Computed values

We ran r2SCAN meta-GGA on Bi<sub>2</sub>Si<sub>2</sub>O<sub>7</sub> (C2/m) (-0.5% biaxial strain in the (001) plane) and found that its orientationally averaged effective hole mass (harmonic average) is 0.924 mₑ, its strain energy is 0.364 meV atom⁻¹ and its mean in-plane normal stress in the tension-positive convention is -0.807 GPa.
We ran r2SCAN meta-GGA on 1T-PtS<sub>2</sub> (+4.5% shear strain between [11-20] and [0001]) (remark: doubtful) and found that its orientationally averaged effective hole mass (harmonic average) is 0.529 mₑ.
We ran r2SCAN+D3(BJ) on W<sub>2</sub>TiO<sub>8</sub> (P-3m1) and found that its orientationally averaged effective hole mass (harmonic average) is 3.449 mₑ.
We ran DFT (PBEsol) on NbTlNa<sub>2</sub>O<sub>4</sub> (I-42m) (+2% biaxial strain in the (110) plane, other dimensions held) and found that its orientationally averaged effective hole mass (harmonic average) is 2.230 mₑ, its strain energy is 3.251 meV atom⁻¹ and its mean in-plane normal stress in the tension-positive convention is 1.702 GPa.
We ran HSE06 hybrid DFT on Sc<sub>2</sub>Sr<sub>2</sub>O<sub>5</sub> (P4/mmm) (remark: doubtful) and found that its orientationally averaged effective hole mass (harmonic average) is 1.122 mₑ.
We ran TM on ordered In<sub>0.4</sub>Al<sub>0.6</sub>N (C2/m) (+1% biaxial strain in the (001) plane) and found that its orientationally averaged effective hole mass (harmonic average) is 0.591 mₑ.
We ran PBEsol+D3(BJ) on C<sub>8</sub>H<sub>5</sub>ClN<sub>4</sub> (P-1) (at 4.5 GPa) and found that its orientationally averaged effective hole mass (harmonic average) is 1.879 mₑ.
We ran DFT (PBEsol) on PtSiS (Pca2<sub>1</sub>) and found that its orientationally averaged effective hole mass (harmonic average) is 0.389 mₑ.
We ran DFT-LDA on triclinic rubrene (C<sub>42</sub>H<sub>28</sub>) (P-1) (remark: doubtful) and found that its orientationally averaged effective hole mass (harmonic average) is 2.779 mₑ.
When WZnCd<sub>2</sub>O<sub>6</sub> (P2<sub>1</sub>/c) is calculated with r2SCAN meta-GGA (remark: doubtful), the orientationally averaged effective hole mass (harmonic average) is 0.732 mₑ.
We ran DFT (PBEsol) on In<sub>3</sub>Hg<sub>2</sub>Li<sub>3</sub>Se<sub>8</sub> (P-4) and found that its orientationally averaged effective hole mass (harmonic average) is 0.335 mₑ, its Hill-averaged shear modulus G<sub>H</sub> is 13.18 GPa, its E<sub>VRH</sub> is 35.32 GPa, its elastic constant C<sub>11</sub> is 45.63 GPa and its elastic constant C<sub>12</sub> is 30.41 GPa.
We ran PBEsol+D3 on C<sub>4</sub>H<sub>10</sub>N<sub>2</sub>O<sub>2</sub> (Pnma) (-0.8% biaxial strain in the (100) plane) and found that its orientationally averaged effective hole mass (harmonic average) is 3.175 mₑ.